DFT results

SrGa2B2O7 in Cmcm, no. 63 by DFT-r2SCAN → highest phonon frequency 1449 cm-1, highest longitudinal phonon frequency at gamma 1449 cm-1, mean phonon frequency 500 cm-1, Debye temperature of the mean phonon frequency 958 K, widest phonon gap 220 cm-1, zero point energy 92.9 meV/atom
KFeS2 in C2/c, no. 15 by DFT-r2SCAN → highest phonon frequency 399 cm-1, highest longitudinal phonon frequency at gamma 395 cm-1, mean phonon frequency 188 cm-1, Debye temperature of the mean phonon frequency 361 K, widest phonon gap 46 cm-1, zero point energy 35.0 meV/atom